crystal  case  method  greatest force pulling the SiBr back [eV/Å]  rise of the SiBr at the greatest force [Å]  angle of its flight from the normal (as the SiBr comes clear) [degrees]  kinetic energy of its lateral motion (as the SiBr comes clear) [eV]  kinetic energy of its rotation and vibration (as the SiBr comes clear) [eV]  kinetic energy of the slab (as the SiBr comes clear) [eV]
Si(100)-(2×1), with one H on each dimer atom, then modified (H replaced by Br: 3.4 per nm²)  recoil ejection of SiBr from the surface, kick along the outward normal to the group SiBr as a whole, which has 3 Si-Si bonds to the surface and whose Si lies 2.07 Å below the highest atom, 1.18 nm² cell at 0 K, one trajectory after a recoil of 19.03 eV  r²SCAN molecular dynamics  4.58  1.21  9  0.21  0.01  0.65